{"formula": "intermetallic NiAl", "sg": "Pm-3m, #221", "case": "off-center C_Ni paired with off-center O_Ni, CsCl-type, 108-site supercell, C–O separation 2.73 Å, lattice-site separation 2.86 Å, no shared host neighbors, C coordinated to 1 Ni and 4 Al, O to 4 Al", "xc": "PBEsol on rescaled r2SCAN geometries", "remark": "not checked against measurements; the lone C has another site of nearly the same energy; may include binding to the vacancies beside the guests", "binding energy (positive if they attract) [eV]": 1.206}
{"formula": "uncovered (0001) face of cobalt", "case": "Ru atom (bonded to 8 C, and to 3 Co of the surface) of intact adsorbed (benzene)(1,3-cyclohexadiene)ruthenium, adsorbate coverage of 1.19 per nm²", "xc": "RPBE ΔSCF on r2SCAN+rVV10 geometries", "remark": "its lab check passed, but had no case like this; partly dissociated, with a bond stretched by over 18%; its calibration, in a metal, may not carry over; less sure for a transition metal in a compound", "core-level Ru 3d5/2 binding energy (from the Fermi level, calibrated to one measured line) [eV]": 279.90}
{"formula": "alpha-Al2O3", "sg": "R-3c, #167", "case": "scandium substitutional on aluminum, charge -1, spin 1/2, about C1 symmetry, nucleus: Sc with 6 O at 2.04 to 2.19 Å, part of the defect and with the most spin", "xc": "HSE06", "remark": "transition-metal guests' couplings missed their lab check; the orbital term is left out, and may be large", "isotropic ⁴⁵Sc hyperfine coupling a [MHz]": -62.1, "axial ⁴⁵Sc hyperfine coupling b (A∥ = a + 2b) [MHz]": 39.7}
{"formula": "the reaction Ni(iPr-amd)2* + H* → Ni(iPr-amd)* + HiPr-amd* on Ni/Si-terminated NiSi(111)", "case": "HiPr-amd: N,N'-diisopropylacetamidine, iPr-amd: N,N'-diisopropylacetamidinate", "xc": "harmonic transition-state theory on rev-vdW-DF2", "remark": "this method missed its lab check on barriers; the surface itself rearranges", "log10 of the forward rate constant in s⁻¹ (200 °C, per site at unit coverages)": 3.0, "log10 of the forward rate constant in s⁻¹ (300 °C, per site at unit coverages)": 4.9, "log10 of the forward rate constant in s⁻¹ (400 °C, per site at unit coverages)": 6.3, "log10 of the backward rate constant in s⁻¹ (300 °C, per site at unit coverages)": -14.0}